Simulation summary

Within DD-PBE0 on HSE06 geometries, osmium substituting for indium (Os_In) in bixbyite indium(III) oxide (charge +3, spin 1, on the In site with 6 O at a mean 2.19 Å, about C2 symmetry, nucleus: In with 6 O at 2.10 to 2.34 Å, 3.41 Å from the atom with the most spin, mean of 2 alike) (remark: the isotropic part lacks core polarization) is found to have an isotropic ¹¹⁵In hyperfine coupling a of 48.8 MHz and an axial ¹¹⁵In hyperfine coupling b (A∥ = a + 2b) of 3.70 MHz.